Computed values

Task: estimate the r2SCAN+rVV10 result for YLaSr2S4 (P2/m).
Answer: formation energy -2.39 eV atom⁻¹

Task: estimate the DFT (r2SCAN) result for CoWV6 (Pm-3).
Answer: formation energy -0.02 eV atom⁻¹

Q: What does r2SCAN+U+rVV10 give for FeF3·9H2O (R3)?
A: The formation energy is -1.28 eV atom⁻¹.

Q: What does r2SCAN+U give for NiCdF4 (Cmmm)?
A: The formation energy is -2.36 eV atom⁻¹.

Q: What does DFT (r2SCAN) give for Ta6CaC3S6 (C2/m)?
A: The formation energy is -1.23 eV atom⁻¹.

Task: estimate the r2SCAN+rVV10 result for Fr2AgInI6 (Fm-3m).
Answer: formation energy -1.02 eV atom⁻¹

Q: What does DFT (r2SCAN) give for ZnAg2CeF8 (P-1)?
A: The formation energy is -2.65 eV atom⁻¹.

Q: What does r2SCAN+rVV10 give for VTaAg6S8 (P-4m2)?
A: The formation energy is -0.46 eV atom⁻¹.

Task: estimate the r2SCAN+U result for FeBaF5 (P21/c).
Answer: formation energy -3.36 eV atom⁻¹

Task: estimate the DFT (r2SCAN) result for AlRu6Ta5 (Immm).
Answer: formation energy -0.50 eV atom⁻¹

Q: What does DFT (r2SCAN) give for ZnMgNa2F6 (P21/c)?
A: The formation energy is -3.14 eV atom⁻¹.

Task: estimate the r2SCAN+U result for V(PO4)Cl (C2/c).
Answer: formation energy -2.23 eV atom⁻¹

Q: What does DFT (r2SCAN) give for Tl2AcPu3O12 (R-3m)?
A: The formation energy is -2.47 eV atom⁻¹.

Q: What does DFT (r2SCAN) give for Ni4Pt3Zn (C2)?
A: The formation energy is -0.15 eV atom⁻¹.

Q: What does DFT (r2SCAN) give for Co5CuS8 (F-43m)?
A: The formation energy is -0.53 eV atom⁻¹.

Q: What does DFT (r2SCAN) give for In3Zr2Hf (Cmmm)?
A: The formation energy is -0.38 eV atom⁻¹.

Task: estimate the r2SCAN+rVV10 result for Nb2TiSe6 (C2/m).
Answer: formation energy -1.07 eV atom⁻¹

Task: estimate the DFT (r2SCAN) result for Mn2Au3 (C2/m).
Answer: formation energy -0.32 eV atom⁻¹

Q: What does DFT (r2SCAN) give for Ni12VSc3 (P4/mmm)?
A: The formation energy is -0.34 eV atom⁻¹.

Q: What does r2SCAN+rVV10 give for Lu(OH)2Cl (Pnma)?
A: The formation energy is -2.32 eV atom⁻¹.

Q: What does DFT (r2SCAN) give for Rh3MgGe7 (R-3c)?
A: The formation energy is -0.28 eV atom⁻¹.

Task: estimate the r2SCAN+rVV10 result for Cd2CuCs3Br9 (P-3m1).
Answer: formation energy -1.33 eV atom⁻¹

Q: What does r2SCAN+rVV10 give for C10H14N4O4S (Fdd2)?
A: The formation energy is -0.37 eV atom⁻¹.

Task: estimate the DFT (r2SCAN) result for cubic Laves phase Al2Lu (Fd-3m).
Answer: formation energy -0.54 eV atom⁻¹

Task: estimate the DFT (r2SCAN) result for AcAuZn (P63/mmc).
Answer: formation energy -0.71 eV atom⁻¹

Q: What does DFT (r2SCAN) give for Ni3MnZrSc (R3m)?
A: The formation energy is -0.40 eV atom⁻¹.

Q: What does r2SCAN+rVV10 give for PtGeO4 (C2/m)?
A: The formation energy is -1.17 eV atom⁻¹.

Task: estimate the r2SCAN+rVV10 result for AuRbTe (Pmma).
Answer: formation energy -0.74 eV atom⁻¹

Task: estimate the r2SCAN+rVV10 result for Ba2CN2ICl (Cm).
Answer: formation energy -1.64 eV atom⁻¹

Q: What does DFT (r2SCAN) give for LaNi4Ga (P-6m2)?
A: The formation energy is -0.37 eV atom⁻¹.

Task: estimate the DFT (r2SCAN) result for IrPdCs2O6 (P-3m1).
Answer: formation energy -1.04 eV atom⁻¹

Q: What does r2SCAN+rVV10 give for CoS2H (P21/m)?
A: The formation energy is -0.36 eV atom⁻¹.